First-principles data

Al3Zn2Sn (P4/mmm); r2SCAN+SOC; DOS within ~0.2 eV of E_F: 0.402 states/eV per atom
SrCaPtCu (F-43m), on the lattice of SrCaPtAu; DFT-r2SCAN; calculated bandgap energy: 0.00 eV
NaFeO6Br (P312); MACE-MPA-0+D3(BJ) (machine-learned potential) (remark: doubtful: it relaxed to a cell whose proportions differ from the given one's by over 8%); minimum optical phonon frequency ω_min at the Γ point (imaginary modes negative): 107.3 cm^-1
SrPtAs2 (P2/m); HISS; average volume per atom: 23.5 Å³ per atom
TiCuRhGa (F-43m); DFT-HSE06; ΔE_f: -0.64 eV/atom
CsCdYF6 (P312), on the lattice of RbCdYF6; DFT-HSE06; minimum optical phonon frequency ω_min at the Γ point (imaginary modes negative): 50.69 cm^-1
zinc-blende SiGe (F-43m), +1.5% uniaxial strain along [110]; PBE0; calculated bandgap energy: 1.62 eV [measured: Si0.5Ge0.5 (alloy, amorphous): optical gap 1.45 eV (film, hydrogenated a-Si,Ge:H, about 50 at.% Ge, glow discharge, Tauc plot)]
Cu2ZnI4 (I-42m), -1% uniaxial strain along [100]; DFT-PBEsol; ε_s: 7.3
Zn3Al (Cmmm); DFT-PBEsol; ΔE_f: 0.02 eV/atom
CaHAs (Pnma); optB86b-vdW; average volume per atom: 18.7 Å³ per atom
ErCu4In (F-43m); DFT-PBEsol; calculated bandgap energy: 0.00 eV
Sc2Ti2BiSb (I4mm); DFT-HSE06; ΔE_f: -0.64 eV/atom
CsRbLiAlH6 (P3m1); DFT-PBEsol; average volume per atom: 14.9 Å³ per atom
SnCdZnO3 (P-3m1); DFT-HSE06; calculated bandgap energy: 0.47 eV
In4P3Sb (Pmm2); DFT-PBEsol; K_0: 58 GPa
stannite Cu2CdGeTe4; PET-OMAD-S (machine-learned potential); average volume per atom: 28.1 Å³ per atom
NiNbTe (P3m1); rVV10 (remark: without LO-TO splitting); ω_max(Γ): 219 cm^-1
Ga2NP (R3m); BEEF-vdW; average volume per atom: 16.3 Å³ per atom
WOBr3 (C2/m), +2% uniaxial strain along [100]; r2SCAN+rVV10; distance from bromine to the furthest atom in its first coordination sphere: 2.642 Å
MgCd2Te3 (P3m1); DFT (LDA); average volume per atom: 32.4 Å³ per atom
Rb2PdF2Br2 (Pmm2); r2SCAN+D3(BJ); ΔE_f: -1.93 eV/atom
SP2O6F2 (P-3); HSE06+D3; ρ: 2.786 g/cm^3; ⟨d_NN⟩: 1.555 Å; cell length a: 4.798 Å; cell length c: 6.815 Å; average distance from the S site to its 6 nearest neighbors: 1.901 Å
Ti2Pt2GeSi (P-4m2); LAK; average volume per atom: 17.6 Å³ per atom
Ag2Ga2Se3Te (R3m); r2SCAN+D3(BJ); ρ: 5.625 g/cm^3; ⟨d_NN⟩: 2.493 Å; cell length a: 4.025 Å; cell length c: 45.42 Å; average distance from the Ag site to its 4 nearest neighbors: 2.550 Å